Calculated properties

Task: estimate the r²SCAN result for Mo3S4 in P21/m.
Answer: mass density 5.97 g/cm^3, formation energy ΔE_cp relative to the most competing phases 144 meV atom⁻¹, E_coh 4.80 eV per atom and density of states at the Fermi energy 0.29 per eV per atom
Measurements on Mo3S4 (R-3) find a density of 5.2 g/cm³ (X-ray density from lattice parameters).

Task: estimate the DD-r2SCANH with spin-orbit coupling result for HfTl2O2F2 in I4/mmm, #139.
Answer: minimum direct energy gap less the fundamental gap with the dielectric-dependent hybrid DD-r²SCANH 0.02 eV

Task: estimate the r²SCAN result for NiMn4W in P4/mmm, #123.
Answer: formation enthalpy 0.0 eV per atom

Task: estimate the r²SCAN result for double perovskite TaAlSr2O6 in Fm-3m, #225.
Answer: mass density 6.74 g/cm^3, formation energy ΔE_cp relative to the most competing phases -55 meV atom⁻¹ and E_coh 6.57 eV per atom

Task: estimate the r2SCAN+rVV10 result for Bi2CaSrCs2 in P-4m2, #115.
Answer: V/N 47 A^3/atom

Q: What does r²SCAN give for Ni3Pb2S2 in R-3m?
A: The mass density is 8.73 g/cm^3, the formation energy ΔE_cp relative to the most competing phases is 4 meV atom⁻¹, the E_coh is 4.02 eV per atom and the density of states at the Fermi energy is 0.46 per eV per atom.
Experimentally, Ni3Pb2S2 (R-3m) has a density of 8.828 g/cm³ (rhombohedral (shandite), calculated from X-ray cell).

Q: What does GGA-PBEsol give for AuTb2Ge6 in Amm2, #38?
A: The formation enthalpy is -0.5 eV per atom.

Q: What does r²SCAN give for VFeH in P4/nmm?
A: The V/N is 9 A^3/atom.

Task: estimate the GGA-PBE result for MnSi2P4 in Cm, #8.
Answer: calculated energy band gap 0.0 eV

Task: estimate the r²SCAN result for AlZn4SbTe4 in I-4, #82.
Answer: V/N 29 A^3/atom

Q: What does r²SCAN give for Ga3Y2Ge in Pmm2, #25?
A: The mass density is 6.19 g/cm^3, the formation energy ΔE_cp relative to the most competing phases is -6 meV atom⁻¹, the E_coh is 4.20 eV per atom and the density of states at the Fermi energy is 0.29 per eV per atom.

Q: What does r2SCAN+U give for MnMg2O3 in C2/m, #12?
A: The site magnetic moment (max.) is 4.23 μ_B, the magnetic polarization J is 0.00 T and the lowest energy among non-FM spin configurations, referenced to FM is -37 meV per magnetic atom.

Task: estimate the r²SCAN result for BeNiTa4 in I422, #97.
Answer: formation enthalpy -0.2 eV per atom

Q: What does GGA-PBE give for RuAgF8 in P4/nmm, #129?
A: The calculated energy band gap is 0.0 eV.

Task: estimate the PBE+U result for MnVO4 in I41md.
Answer: formation enthalpy -2.1 eV per atom

Task: estimate the GGA-PBE result for SrHg3 in P63/mmc.
Answer: formation enthalpy -0.4 eV per atom

Q: What does r²SCAN give for Mn2Os(CN)6 in P-31m?
A: The formation enthalpy is 0.0 eV per atom.

Q: What does PBEsol+U+V (U and V by linear response) give for FeH2B2O5 in Cm, #8?
A: The maximum local magnetic moment (PBEsol+U+V) is 3.44 μ_B.

Q: What does r²SCAN give for Rh2GeSi in P21/m, #11?
A: The formation enthalpy is -0.7 eV per atom.

Q: What does r²SCAN give for AlIn3AuPt in P4/nmm, #129?
A: The V/N is 21 A^3/atom.

Task: estimate the r2SCAN+rVV10 result for ThSeO3F2 in P-1, #2.
Answer: formation enthalpy -2.9 eV per atom

Task: estimate the r²SCAN result for Mg(ClO4)2 in P21/c.
Answer: mass density 2.62 g/cm^3, formation energy ΔE_cp relative to the most competing phases 83 meV atom⁻¹ and E_coh 2.99 eV per atom
Experiment gives it a density of 2.6 g/cm³ (anhydrous).

Q: What does r²SCAN give for Y2NiRh in Fm-3m?
A: The V/N is 20 A^3/atom.

Q: What does GGA-PBEsol give for AlVFe2 in P4/mmm, #123?
A: The calculated energy band gap is 0.0 eV.

Task: estimate the r2SCAN+rVV10 result for La2PHBr2 in P3m1 (no spin).
Answer: mass density 4.91 g/cm^3 and E_coh 4.70 eV per atom

Task: estimate the r²SCAN result for Y2O2Te in I4/mmm.
Answer: formation enthalpy -3.3 eV per atom

Q: What does r2SCAN+U give for Sr2FeReO6 in Fm-3m?
A: The net magnetic moment μ is 0.3 μ_B/atom.
In experiments on Sr2FeReO6 (double perovskite, I4/m), the saturation moment per atom is 0.27 μB.

Task: estimate the r2SCAN+U result for Cs2KNiF6 in Fm-3m.
Answer: V/N 18 A^3/atom

Q: What does r²SCAN give for PdCu3KO6 in R-3m, #166?
A: The formation enthalpy is -0.8 eV per atom.

Q: What does r²SCAN give for Ba2SbTe in P21/c, #14?
A: The formation enthalpy is -1.6 eV per atom.

Q: What does r²SCAN give for PtPdMn2 in Pmmm, #47?
A: The V/N is 15 A^3/atom.

Task: estimate the r2SCAN+rVV10 result for InMg2LiTe4 in Cmc21, #36.
Answer: net magnetic moment μ 0.0 μ_B/atom